Calculated properties

[HSE06] Mg2Al2Te2Se3 (No. 164): calculated minimum direct band gap = 3.01 eV
[r²SCANh] Ca2NbO4 (No. 55): calculated minimum direct band gap = 1.75 eV, density = 4.47 g/cm^3, energy above the convex hull of competing phases = 70 meV atom⁻¹